Computed values

## monoclinic zirconia (P2₁/c), oxygen divacancy (V_{O}–V_{O}), charge-state-specific ground-state geometry
DD-r2SCAN results
remark: the supercell may bias an open shell's anisotropy; not checked against measurements
lowest principal value of the defect elastic dipole, q = +1, Fermi energy at the valence-band maximum (expansion positive): -5.0 eV
intermediate principal value of the force dipole tensor (elastic dipole, positive for dilation of the crystal) in the +1 charge state, EF at the valence band top: -3.7 eV
highest principal component of the elastic dipole tensor, P_max (charge state +1, Fermi level at the valence band maximum, positive for expansion of the host): -0.2 eV

## α-alumina, Hf substitutional on Al, charge 0, spin 1/2, about C3 symmetry, nucleus: Al with 6 O at 1.82 to 1.99 Å, 2.91 Å from the atom with the most spin, mean of 3 alike
DFT-HSE06 results
remark: the sign means little, as η is near 1
²⁷Al quadrupolar coupling constant: -2.53 MHz
η_EFG: 0.92

## the reaction SiCl3F* → SiCl3* + F* on Mo/Si-terminated tetragonal MoSi2(110)
r2SCAN+rVV10//rev-vdW-DF2 results
remark: not checked against measurements
reaction energy for separately adsorbed reactants and products: 0.46 eV

## step acac + O → CH₃C(O)CHC(CH₂)O + OH with all species adsorbed on ruthenium (101̄1), acac: acetylacetonate
harmonic transition-state theory on RPBE//rev-vdW-DF2 results
log10 k_fwd (s⁻¹ per site, unit coverages) at 200 °C: 1.4
log10 k_fwd (s⁻¹ per site, unit coverages) at 300 °C: 3.5
log10 k_fwd (s⁻¹ per site, unit coverages) at 400 °C: 4.9
300 °C reverse rate constant per site at unit coverages, log10(k/s⁻¹): 4.1

## Al₂SiO₅ glass, one H2 molecule, at one cell's limiting aperture, a ring window of 2 Al, 3 Si and 5 O atoms, centered 1.64 Å from the closest atom of the undeformed glass, nearest contact H–O 2.00 Å
r2SCAN+rVV10 results
remark: a learned potential made the glass
hop length: 4.0 Å
Δr_max of the glass atoms (initial to final state of the jump): 0.4 Å
saddle-point energy of that single hop relative to its higher-energy endpoint (lower-precision settings): 0.78 eV
energy barrier for that single jump from its lower-energy side at coarser settings: 1.26 eV

## IGZO (InGaZnO₄) (P2/m), vacancy–Ga complex (V_{In}–Ga_{Zn}), Ga and Zn ordered in rows, charge -1, spin 1/2, on the In site with 6 O at a mean 2.19 Å, about Cs symmetry, nucleus: O with 1 Zn at 2.02 Å and 2 In at 2.22 to 2.23 Å, with the most spin
r2SCAN on HSE06 geometries results
nuclear quadrupole coupling constant of ¹⁷O: -12.3 MHz
atomic spin population (Voronoi partitioning): 0.804 electrons

## the gas-phase dissociative ionization e⁻ + EtOH → C2H5 + OH⁺ + 2 e⁻, parent molecule: ethanol
r2SCAN-D4//ωB97X-D3(BJ) results
minimum energy thermochemically required for the reaction at 0 K: 16.67 eV

## substitutional N on the O site in amorphous In-Zn-O (In:Zn = 1:5), at an O position whose bonds to Zn were 1.93, 1.99, 2.04 and 2.07 Å long before the defect was created
HSE06 (relaxed in HSE06) results
remark: a learned potential made the glass; not checked against measurements, and a related check on crystals missed; one site in one model
correlation energy U including structural relaxation: -0.42 eV

## α-cristobalite SiO₂(101) surface with a single-silanol density of 4.9 nm⁻², reaction O-SiMe2(NMe2)* + MeOH → O-SiMe2(OMe)* + HNMe2 (co-reactant's ligand exchange; following O-H* + SiMe2(NMe2)2 → O-SiMe2(NMe2)* + HNMe2; the grafted Si is bonded to one O of the surface), 1.63 nm² slab cell
ωB97M-V//r2SCAN+rVV10 results
remark: not checked against measurements
energy of adsorption before reaction, with negative values for bound states: -0.75 eV
energy change on going from the separated reactants to the separated products: -0.34 eV
E_rxn at the most stable site found (separated products vs. separated reactants): -0.44 eV

## Si(100) (2×1) reconstructed surface with every dimer atom capped by one H, SnCl4 adsorbed, 1.18 nm² supercell, gas pressure 10 Pa
transition-state theory on optB88-vdW//r2SCAN+rVV10 results
remark: not checked against measurements
log10 of the equilibrium fractional coverage by the intact molecule at 250 °C, ignoring reactions: -8.1

## single O vacancy near where noncrystalline Al₂O₃ meets the (112̄0) face of ZnO, 0.5 Å into the ZnO from interface 1, total charge 0, reaction: the O vacancy + H2 → 2 H on its cations
DFT-r2SCAN results
remark: one path at one site in one model; the H2 is bound to the site; only H's modes are counted; not checked against measurements
zero-point energy of the transition state minus that of the reactant state, with hydrogen: -0.123 eV
forward-barrier shift from zero-point motion with deuterium: -0.087 eV
ΔZPE of the reverse barrier with hydrogen: -0.071 eV
ZPVE correction to the reverse reaction barrier with D: -0.051 eV
ΔE_ZPE (reaction, H): -0.051 eV
difference in zero-point energy between products and reactants, with deuterium: -0.036 eV

## pristine GaN (101̄0) facet, surface Ga atom (bonded to 3 N, and to N of the adsorbate; 0.1 Å below the adsorbate-free surface's top heavy atom) beside reacted SiMe3(NMe2) (split into C4H12NSi (on Ga and N) and CH3 (on Ga)), surface concentration Γ = 1.01 nm⁻²
HSE06 ΔSCF on r2SCAN+rVV10 geometries results
remark: its lab check passed, but had no case like this; its calibration, in a metal, may not carry over; other products may be lower
BE(Ga 2p3/2) relative to E_vac of the surface prior to adsorption (single-line experimental calibration): 1121.71 eV